Calculated properties

Task: estimate the r²SCAN+rVV10 result for Si2H6 adsorbed on α-quartz SiO2(0001) with 9.7 geminal silanols per nm² (coverage 0.70 per nm², intact) (remark: some Bader basins are ill defined).
Answer: adsorbate net charge from Bader analysis 0.02 e

Task: estimate the rev-vdW-DF2 result for cyclo[CH(SiCl)CHCHCHCH] bound to the Si termination of MnP-type RhSi(011) (indexed with b < a < c).
Answer: q_ads (Bader) -0.80 e, ΔΦ upon adsorption (1 adsorbate per 1.58 nm²) -0.34 eV and highest harmonic vibrational frequency of the adsorbate 3107 cm-1

Q: What does r²SCAN+rVV10 give for acetylacetone (enol) adsorbed on fluorinated rutile TiO2(110), with 5.2 terminal F and 5.2 bridging F per nm² (coverage 0.87 per nm², intact) (remark: the gap nearly closes, so it's sensitive to the cell and method; the surface is metastable, as it has a lower form)?
A: The adsorbate net charge from Bader analysis is 0.16 e and the adsorbate-induced shift of the vacuum level is -0.59 eV.

Task: estimate the r²SCAN+rVV10 result for SiMe2(NMe2)2 adsorbed on hydroxylated monoclinic HfO2(-111), with 2.3 terminal OH and 2.3 bridging OH per nm² (coverage 0.76 per nm², intact).
Answer: adsorbate net charge from Bader analysis 0.07 e and adsorbate-induced shift of the vacuum level -0.78 eV

Task: estimate the r²SCAN+rVV10 result for the SiH2Cl2 + bare TiN(111) (Ti-terminated) system (not dissociated, surface concentration 1.08E14 cm-2) (remark: the slab's magnetism is unchecked; the slab's magnetism is probably much exaggerated; at best metastable, as a reacted form is lower in r2SCAN+rVV10).
Answer: adsorbate net charge from Bader analysis -1.57 e, Δφ upon adsorption 0.18 eV and absolute net spin population of the adsorbate from Hirshfeld analysis 0.20 μ_B

Q: What does rev-vdW-DF2 give for SiH3SiH2 adsorbed on Rh(111) precovered with 4.0 Cl per nm² (1.01 nm² cell) (remark: a bond is so stretched that an adsorbate may be little more than its pieces; an adsorbed state may be short-lived)?
A: The q_ads (Bader) is 1.47 e, the work function shift upon adsorption is -0.20 eV and the highest harmonic vibrational frequency of the adsorbate is 2135 cm-1.

Task: estimate the r²SCAN+rVV10 result for Si0.5Ge0.5(100)-(2×1) with H-capped dimers (one H per dimer atom) and adsorbed InCl3 (not dissociated, surface concentration 0.82E14 cm-2) (remark: one random arrangement of the alloy; at best metastable, as a reacted form is lower in r2SCAN+rVV10).
Answer: adsorbate net charge from Bader analysis -0.17 e and adsorbate-induced shift of the vacuum level 0.74 eV

Task: estimate the rev-vdW-DF2 result for RuCp2 adsorbed on Ru(0001) precovered with 5.0 O per nm² (1.59 nm² surface supercell).
Answer: q_ads (Bader) 0.24 e, work function shift upon adsorption -1.22 eV and highest harmonic vibrational frequency of the adsorbate 3159 cm-1

Q: What does r²SCAN+rVV10 give for BuNH2 adsorbed on Mo(110), with half a layer of O in threefold hollows (2×1) (coverage 0.89 per nm², intact)?
A: The adsorbate net charge from Bader analysis is 0.12 e and the Δφ upon adsorption is -1.07 eV.

Task: estimate the r²SCAN+rVV10 result for XeF2 adsorbed on amorphous Al2O3 with 7.2 F per nm² (not dissociated, surface concentration 0.90E14 cm-2) (remark: one small patch, and a learned potential made the glass; the surface is metastable, as it has a lower form; at best metastable, as a reacted form is lower in r2SCAN+rVV10).
Answer: adsorbate net charge from Bader analysis 0.01 e and adsorbate-induced shift of the vacuum level -0.86 eV

Task: estimate the rev-vdW-DF2 result for CHNH2 adsorbed on Si-terminated Mo3Si(110).
Answer: q_ads (Bader) -0.95 e, ΔΦ upon adsorption (1 adsorbate per 1.35 nm²) -0.47 eV and highest harmonic vibrational frequency of the adsorbate 3359 cm-1

Q: What does r²SCAN+rVV10 give for NO adsorbed on bare TiSi2(001), Strukturbericht type C54 (not dissociated, surface concentration 0.64E14 cm-2) (remark: the thin slab distorts; the surface is metastable, as it has a lower form; at best metastable, as a reacted form is lower in r2SCAN+rVV10)?
A: The adsorbate net charge from Bader analysis is -1.95 e, the Δφ upon adsorption is 0.25 eV and the absolute net spin population of the adsorbate from Hirshfeld analysis is 0.00 μ_B.

Q: What does r²SCAN+rVV10 give for CF2 on the Ge(100)-(2×1):H surface, one H on every dimer atom (not dissociated, surface concentration 0.78E14 cm-2) (remark: at best metastable, as a reacted form is lower in r2SCAN+rVV10)?
A: The adsorbate net charge from Bader analysis is -0.24 e and the adsorbate-induced shift of the vacuum level is 0.21 eV.

Task: estimate the rev-vdW-DF2 result for SiH3SiH2SiH2 adsorbed on Ru/Si-terminated CsCl-type RuSi(110) (remark: an adsorbate has partly split).
Answer: q_ads (Bader) 0.68 e, ΔΦ upon adsorption (1 adsorbate per 0.97 nm²) 0.03 eV and highest harmonic vibrational frequency of the adsorbate 2122 cm-1

Task: estimate the rev-vdW-DF2 result for SiCl2N(C(CH3)(NCH(CH3)2))(CH(CH3)2) adsorbed on Si-terminated CoSi2(111).
Answer: q_ads (Bader) -0.33 e, ΔΦ upon adsorption (1 adsorbate per 1.49 nm²) -0.95 eV and highest harmonic vibrational frequency of the adsorbate 3122 cm-1

Task: estimate the r²SCAN+rVV10 result for ZnEt2 adsorbed on bare wurtzite ZnO(10-10) (not dissociated, surface concentration 0.54E14 cm-2) (remark: at best metastable, as a reacted form is lower in r2SCAN+rVV10).
Answer: adsorbate net charge from Bader analysis 0.18 e and adsorbate-induced shift of the vacuum level -0.33 eV

Q: What does r²SCAN+rVV10 give for NMe3 adsorbed on amorphous Si2N2O with 1.7 NH2, 3.4 OH and 3.4 NH per nm² (not dissociated, surface concentration 0.85E14 cm-2) (remark: one small patch, and a learned potential made the glass; the surface is metastable, as it has a lower form)?
A: The adsorbate net charge from Bader analysis is 0.09 e and the adsorbate-induced shift of the vacuum level is -0.70 eV.

Q: What does rev-vdW-DF2 give for PO* on Al-terminated Al3Ti(110)?
A: The q_ads (Bader) is -2.00 e, the ΔΦ upon adsorption (1 adsorbate per 1.4 nm²) is 0.00 eV and the highest harmonic vibrational frequency of the adsorbate is 609 cm-1.

Task: estimate the r²SCAN+rVV10 result for Zr(NEtMe)4 adsorbed on bare Cu2O(111) (coverage 0.81 per nm², intact) (remark: the surface is metastable, as it has a lower form).
Answer: adsorbate net charge from Bader analysis 0.20 e and adsorbate-induced shift of the vacuum level -1.15 eV

Q: What does rev-vdW-DF2 give for Ir(CH2CHCH2)2(CH2CHCH) adsorbed on Ir(211) (remark: some starts fell apart, so it may be short-lived)?
A: The q_ads (Bader) is -0.36 e, the ΔΦ upon adsorption (1 adsorbate per 1.82 nm²) is -0.77 eV and the highest harmonic vibrational frequency of the adsorbate is 3037 cm-1.

Q: What does r²SCAN+rVV10 give for HF/NiSi(010), clean surface, Pnma setting (b shortest) (not dissociated, surface concentration 0.89E14 cm-2) (remark: the thin slab distorts; the surface is metastable, as it has a lower form; at best metastable, as a reacted form is lower in r2SCAN+rVV10)?
A: The adsorbate net charge from Bader analysis is -0.07 e and the Δφ upon adsorption is 0.04 eV.

Q: What does r²SCAN+rVV10 give for InMe3 adsorbed on β-Si3N4(0001) with 6.0 NH2 and 6.0 NH per nm² (coverage 0.67 per nm², intact)?
A: The adsorbate net charge from Bader analysis is -0.11 e and the adsorbate-induced shift of the vacuum level is 0.84 eV.

Task: estimate the r²SCAN+rVV10 result for Cr(CO)6 adsorbed on bare Cu(111) (coverage 1.14 per nm², intact) (remark: at best metastable, as a reacted form is lower in r2SCAN+rVV10).
Answer: adsorbate net charge from Bader analysis -0.07 e and Δφ upon adsorption -0.31 eV

Q: What does rev-vdW-DF2 give for CH2CHCH adspecies on the Al termination of CuAl2(001) (theta phase)?
A: The q_ads (Bader) is -1.59 e, the ΔΦ upon adsorption (1 adsorbate per 1.46 nm²) is -0.20 eV and the highest harmonic vibrational frequency of the adsorbate is 3068 cm-1.

Q: What does rev-vdW-DF2 give for cyclo[CH(SiCl2)CHCHCHCH] adsorbed on Sc/Si-terminated ScSi(010) (axes c < a < b) (remark: the program warned about an electronic state)?
A: The q_ads (Bader) is -1.03 e, the ΔΦ upon adsorption (1 adsorbate per 1.16 nm²) is 0.74 eV and the highest harmonic vibrational frequency of the adsorbate is 3119 cm-1.

Task: estimate the r²SCAN+rVV10 result for iPrOH adsorbed on AlN(0001), with NH2 on three in four of the top Al atoms and NH3 on the rest (not dissociated, surface concentration 1.00E14 cm-2) (remark: the slab has an unscreened polarization field).
Answer: adsorbate net charge from Bader analysis -0.05 e and adsorbate-induced shift of the vacuum level 0.19 eV

Q: What does r²SCAN+rVV10 give for Ti(OiPr)4 adsorbed on bare bixbyite Y2O3(111) (not dissociated, surface concentration 0.52E14 cm-2)?
A: The adsorbate net charge from Bader analysis is -0.25 e and the adsorbate-induced shift of the vacuum level is -0.57 eV.

Q: What does rev-vdW-DF2 give for CH2CHC(ads) on (Co,Si)-terminated CoSi(100) (Si precoverage = 15.4 atoms/nm²) (1.17 nm² surface supercell)?
A: The q_ads (Bader) is -1.82 e, the work function shift upon adsorption is -0.22 eV and the highest harmonic vibrational frequency of the adsorbate is 3129 cm-1.

Q: What does r²SCAN+rVV10 give for SiMe3(NMe2) adsorbed on a free sheet of graphene (not dissociated, surface concentration 0.77E14 cm-2)?
A: The adsorbate net charge from Bader analysis is 0.00 e and the Δφ upon adsorption is -0.08 eV.

Task: estimate the rev-vdW-DF2 result for RhHCl2 adsorbed on Al/Rh-terminated RhAl(110).
Answer: q_ads (Bader) -1.65 e, ΔΦ upon adsorption (1 adsorbate per 1.01 nm²) 0.27 eV and highest harmonic vibrational frequency of the adsorbate 1464 cm-1

Task: estimate the r²SCAN+rVV10 result for N2O/hydroxylated bixbyite In2O3(111), bridging OH density 3.4 nm⁻² (not dissociated, surface concentration 0.56E14 cm-2).
Answer: adsorbate net charge from Bader analysis -0.02 e and adsorbate-induced shift of the vacuum level 0.00 eV

Task: estimate the r²SCAN+rVV10 result for hexafluorobutadiene adsorbed on bare amorphous InGaZnO4 (not dissociated, surface concentration 0.86E14 cm-2) (remark: one small patch, and a learned potential made the glass; a bond of the surface opens).
Answer: adsorbate net charge from Bader analysis 0.10 e and adsorbate-induced shift of the vacuum level 0.49 eV